Q: What does DD-PBE0 on HSE06 geometries give for Mg on Si's site next to interstitial F in α-quartz SiO2 (P3221) (charge -2, spin 1/2, about C1 symmetry, nucleus: F with 1 Si at 1.77 Å and 1 Mg at 2.09 Å, part of the defect, 2.09 Å from the atom with the most spin)?
A: The isotropic ¹⁹F hyperfine coupling a is 253 MHz, the axial ¹⁹F hyperfine coupling b (A∥ = a + 2b) is 189 MHz and the net spin on the atom (in its Voronoi cell) is 0.086 electrons.